Simulation summary

Q: What does GGA-PBEsol give for Cd2Hg3SSeTe3 in Cm?
A: The transverse speed of sound in a polycrystal is 1.432 km/s and the elastic Debye temperature is 152.6 K.

Task: estimate the PET-OMAD-S (machine-learned potential) result for Ag3CuTi2 in P-6m2.
Answer: transverse speed of sound in a polycrystal 2.238 km/s and elastic Debye temperature 300.1 K

Q: What does HSE06 give for ordered W0.5Mo0.5Pt in Pmmm?
A: The transverse speed of sound in a polycrystal is 2.970 km/s and the elastic Debye temperature is 399.2 K.

Task: estimate the PET-OMat-S (machine-learned potential) result for Ir3NiLa4 in Pm.
Answer: transverse speed of sound in a polycrystal 1.357 km/s and elastic Debye temperature 146.4 K